## amorphous HfSiO4, antimony at the hafnium position, avg. over sites
r2SCAN results
remark: the same calculation in HSE06 failed its lab check; a learned potential made the glass
(0/+1) level relative to the valence band maximum: 1.98 eV
(-1/0) level relative to the valence band maximum: 1.40 eV
(-1/+1) level relative to the valence band maximum: 1.69 eV

## amorphous Si–Ba–Al–O–N (14.9 at.% Si, 14.1 at.% Ba, 13.6 at.% Al, 43.6 at.% O and 13.8 at.% N)
r2SCAN+rVV10 results
remark: a learned potential made the glass
isochoric specific heat capacity from harmonic phonons at 500 K: 0.582 kJ/(kg K)
isochoric specific heat capacity from harmonic phonons at 600 K: 0.610 kJ/(kg K)

## amorphous Ta–Si–Sc–O (13 at.% Ta, 11.7 at.% Si, 7.8 at.% Sc and 67.5 at.% O)
r2SCAN results
remark: a learned potential made the glass
formation energy E_f: -3.091 eV atom⁻¹

## amorphous Ta–Ga–O (24 at.% Ta, 6.4 at.% Ga and 69.6 at.% O)
r2SCAN+rVV10 results
remark: a learned potential made the glass; this method failed its lab check; its conductivities tend to be low
vibrational thermal conductivity at 600 K in the Allen–Feldman model: 0.789 W/m·K

## amorphous Zn–Al–In–Sn–O (13.4 at.% Zn, 13 at.% Al, 11.7 at.% In, 3.8 at.% Sn and 58.1 at.% O)
r2SCAN+rVV10 results
remark: a learned potential made the glass
ε∞: 3.72
static dielectric constant: 12.6

## amorphous GeTeSe (atomic ratio Ge:Te:Se = 27:17:56)
r2SCAN+rVV10 results
remark: a learned potential made the glass; its conductivities tend to be high
κ_min (Cahill-Pohl, 300 K): 0.24 W/m·K
high-temperature limit of the Cahill-Pohl minimum thermal conductivity: 0.25 W/m·K
longitudinal speed of sound: 2.11 km/s
transverse speed of sound: 1.17 km/s

## amorphous In–Si–Sn–O (28.1 at.% In, 6.8 at.% Si, 3 at.% Sn and 62 at.% O)
r2SCAN results
remark: a learned potential made the glass
static dielectric constant: 15.106

## amorphous HfO2, bromine interstitial
HSE06 results
remark: this method missed its lab check; a learned potential made the glass
σ of the vertical level E − EV over sites, q = +1 → 0: 0.40 eV
σ of the vertical level E − EV over sites, q = 0 → +1: 0.19 eV
σ of the vertical level E − EV over sites, q = 0 → -1: 0.37 eV